crystal	system	theory	remark	result
Sc-substituted polar orthorhombic HfO2 with Sc on 6.25% of cation sites and 1.56% of the O sites vacant to compensate it	(001) film, εxx = εyy = -3%, single SQS cell (Hf30Sc2O63)	HSE06 on r2SCAN+rVV10 geometries	not checked against measurements	calculated band-gap energy (counting any defect levels) 5.0 eV
GaN with 41.7% cation-site Lu doping in the layered-hexagonal (h-BN-type) phase, layers held planar	no applied stress, one SQS realization with cell contents Ga28Lu20N48	HSE06 on r2SCAN+rVV10 geometries	this method missed its lab check	calculated band-gap energy (counting any defect levels) 2.3 eV
polar orthorhombic (Pca21) HfO2 with Y on 3.12% of the cation sites, Sc on 3.12% of the cation sites and compensating vacancies on 1.56% of the O sites	stress-free, one quasi-random Hf30YScO63 cell	r2SCAN+rVV10	not checked against measurements	calculated band-gap energy (counting any defect levels) 3.9 eV
Al0.83Sc0.17N (wurtzite), La content 2.08% of cation sites	no applied stress, one SQS realization with cell contents Al39Sc8LaN48	r2SCAN+rVV10	the same calculation in HSE06 missed its lab check	calculated band-gap energy (counting any defect levels) 3.8 eV
rutile TiO2 with 2 Al for Ti and 1 O vacancy in 8 formula units	lowest arrangement found, (110) film strained 50% of the way to the lattice of RuO2, space group Cm	LDA	not checked against measurements	calculated band-gap energy 2.2 eV
layered hexagonal (held flat) AlN with Y on 16.7% of the cation sites	clamped to the wurtzite phase's (0001) plane at -1% biaxial strain, one quasi-random Al40Y8N48 cell	r2SCAN	the same calculation in HSE06 missed its lab check	calculated band-gap energy (counting any defect levels) 2.8 eV
monoclinic (P21/c) ZrO2 with La on 6.25% of the cation sites and compensating vacancies on 1.56% of the O sites	clamped to the polar phase's (001) plane at +1% biaxial strain, in its own lowest orientation, one quasi-random Zr30La2O63 cell	PBEsol	not checked against measurements	calculated band-gap energy (counting any defect levels) 3.5 eV
a 4-layer stack of MoSe2 in AbA BaB AcA CaC stacking	sites lettered from the bottom, anions in capitals	HSE06 on r2SCAN+rVV10 geometries	not checked against measurements	calculated band-gap energy 1.5 eV
Y-substituted polar orthorhombic ZrO2 with Y on 6.25% of cation sites and 1.56% of the O sites vacant to compensate it	(111) layer under equibiaxial strain of 0%, one Zr30Y2O63 special quasi-random cell, domain-wall-free switching through Pbcm with oxygen displaced across the cation layers	HSE06 on r2SCAN+rVV10 geometries	-	calculated band-gap energy (at the transition state) 4.7 eV
Ti-alloyed polar Pca2₁ HfO2 with Ti on 6.25% of cation sites	(111) film, εxx = εyy = +1%, single SQS cell (Hf30Ti2O64)	HSE06 on r2SCAN+rVV10 geometries	not checked against measurements	calculated band-gap energy (counting any defect levels) 4.7 eV
tetragonal (P42/nmc) ZrO2 with La on 12.5% of the cation sites and compensating vacancies on 3.12% of the O sites, with the dopants filling adjacent cation planes in turn, normal to the polar phase's a axis	relaxed lattice, Zr28La4O62 simulation cell	HSE06	not checked against measurements; the tetragonal cell is distorted, and is tetragonal only on average	calculated band-gap energy (counting any defect levels) 5.6 eV
SrTiO3 perovskite with 2 H_i and 1 V_Sr per 4 f.u.	lowest-energy arrangement identified, zero stress, space group Cm (No. 8)	HSE06 on r2SCAN+rVV10 geometries	not checked against measurements	calculated band-gap energy 3.7 eV
zinc blende GaN with Lu on 16.7% of the cation sites	stress-free, one quasi-random Ga40Lu8N48 cell	PBEsol	the same calculation in HSE06 missed its lab check	calculated band-gap energy (counting any defect levels) 1.9 eV
GaN (wurtzite), Gd content 33.3% of cation sites	(0001) film, εxx = εyy = -2%, single SQS cell (Ga32Gd16N48)	HSE06 on r2SCAN+rVV10 geometries	this method missed its lab check; 4f levels left out	calculated band-gap energy (counting any defect levels) 2.9 eV
monoclinic ZrO2 (P21/c) alloyed with La and Nb at 6.25% and 6.25% of the metal sites, respectively	no applied stress, one SQS realization with cell contents Zr28La2Nb2O64	HSE06	not checked against measurements	calculated band-gap energy (counting any defect levels) 4.7 eV
antiparallel bilayer of GaSe in AbbA BaaB stacking	atomic planes listed from the bottom, A/B/C for anions and a/b/c for cations	rev-vdW-DF2	not checked against measurements	calculated band-gap energy 1.4 eV
polar orthorhombic (Pca21) ZrO2 with Sc on 6.25% of the cation sites and compensating vacancies on 1.56% of the O sites	(111) film at +2% biaxial strain, one quasi-random Zr30Sc2O63 cell	HSE06 on r2SCAN+rVV10 geometries	not checked against measurements	calculated band-gap energy (counting any defect levels) 5.0 eV
wurtzite Al0.75Sc0.25N with La on 16.7% of the cation sites	(0001) film at -2% biaxial strain, one quasi-random Al28Sc12La8N48 cell	HSE06 on r2SCAN+rVV10 geometries	this method missed its lab check	calculated band-gap energy (counting any defect levels) 3.3 eV
rock-salt MgO	(001) film at -1% biaxial strain, space group I4/mmm	HSE06 on r2SCAN+rVV10 geometries	not checked against measurements	calculated band-gap energy 6.8 eV
t-phase Hf0.5Zr0.5O2 (space group P42/nmc) with 12.5 cation% Ce	on a (111) polar-phase template at -2% epitaxial strain, in its own energetically favored orientation, one Hf14Zr14Ce4O64 quasirandom configuration	HSE06 on r2SCAN+rVV10 geometries	not checked against measurements; the tetragonal cell is distorted, and is tetragonal only on average	calculated band-gap energy (counting any defect levels) 4.0 eV
polar orthorhombic Hf0.5Zr0.5O2 (space group Pca2_1) with 12.5% of the cations replaced by Al and 12.5% by Ta	no applied stress, one SQS realization with cell contents Hf12Zr12Al4Ta4O64	r2SCAN+rVV10	not checked against measurements	calculated band-gap energy (counting any defect levels) 4.1 eV
monoclinic (P21/c) ZrO2 with Ni on 6.25% of the cation sites and compensating vacancies on 3.12% of the O sites	stress-free, one quasi-random Zr30Ni2O62 cell	HSE06	not checked against measurements	calculated band-gap energy (counting any defect levels) 4.5 eV
magnesium- and tantalum-codoped wurtzite GaN, with 25% and 12.5% of cation sites occupied, respectively	no applied stress, one SQS realization with cell contents Ga30Mg12Ta6N48	HSE06	this method missed its lab check	calculated band-gap energy (counting any defect levels) 2.8 eV
h-BN-like layered hexagonal AlN (layers held flat)	εxx = εyy = +1% referred to the wurtzite phase's (0001) plane	HSE06 on r2SCAN+rVV10 geometries	this method missed its lab check	calculated band-gap energy 5.0 eV